Calculated properties

HSE06 on r2SCAN geometries predicts that a Zn atom (bonded to 5 O; 3.93 Å from the defect) at interstitial H (charge +1; as a hydroxyl; nearest metals Zn at 2.3 Å, Ga at 2.5 Å, In at 2.6 Å, Zn at 2.8 Å and In at 2.9 Å) in low-density non-crystalline InGaZnO4 (mass density 5.53 g/cm³) (remark: such values missed their lab check; a learned potential made the glass) has a quadrupole coupling C_Q of ⁶⁷Zn of 21.6 MHz.